r2SCAN+rVV10 run on As2 Ba1 Ge2 [P4₂mc], 600 K finished: a-axis lattice thermal conductivity of a single 100 nm grain = 0.67 W/mK, κ_L ∥ b (within one 100 nm grain) = 0.67 W/mK, lattice thermal conductivity along the c axis within a single 100 nm grain = 0.64 W/mK
hybrid DFT (HSE06) run on rock-salt TbAs, holes finished: largest ratio of power factor to scattering time at 300 K = 1.7 ×10¹⁰ W/(m K² s), largest ratio of power factor to scattering time at 600 K = 5.4 ×10¹⁰ W/(m K² s), largest ratio of power factor to scattering time at 900 K = 10 ×10¹⁰ W/(m K² s)
HSE06 + spin-orbit coupling run on Sn1 Sr1 Te2 [P4/mmm], holes finished: maximum PF/τ at 300 K with a Seebeck coefficient of at least 100 μV/K in magnitude = 2.5 ×10¹⁰ W/(m K² s), maximum PF/τ at 600 K with a Seebeck coefficient of at least 100 μV/K in magnitude = 44 ×10¹⁰ W/(m K² s), maximum PF/τ at 900 K with a Seebeck coefficient of at least 100 μV/K in magnitude = 86 ×10¹⁰ W/(m K² s)
PBEsol + spin-orbit coupling run on B2 Cr1 Ta2 [P4/mbm] finished: temperature coefficient of resistivity at 300 K = 0.43 % per K, specific electrical resistance at 77 K = 2.6 micro-ohm cm, 8 nm wire resistivity at 300 K along the best of three axes = 35 micro-ohm cm, current-weighted MFP at 300 K = 11 nm, τ_Drude (300 K) = 30 fs, electronic thermal conductivity LσT at 300 K (Wiedemann–Franz) = 26 W/mK
DFT (r2SCAN) run on Ca5Al2P6 [Pbam] finished: static ε_r = 16
DFT (r2SCAN) run on Cl2 Cs2 N2 O6 Pb1 [I4₁/amd] finished: average phonon frequency of the Cs atoms = 49 cm^-1, average phonon frequency of the Pb atoms = 69 cm^-1, average phonon frequency of the N atoms = 927 cm^-1, average phonon frequency of the Cl atoms = 118 cm^-1, average phonon frequency of the O atoms = 450 cm^-1
DFT (r2SCAN) run on O3 W1 [Pm3̄m] finished: bulk modulus of elasticity = 256 GPa; vs measured: O3 W1 (P21/c): bulk modulus 27 GPa
DFT (r2SCAN) run on Hf1 O6 Pd1 Sr2 [P2₁/c] finished: maximum phonon frequency = 798 cm^-1, arithmetic mean of the phonon frequencies = 317 cm^-1, Debye temperature from the first moment of the phonon density of states = 607 K, maximum phonon gap width Δω_max = 141 cm^-1, zero-point vibrational energy = 58.9 meV per atom, specific heat c_v at 298 K = 0.360 J/g·K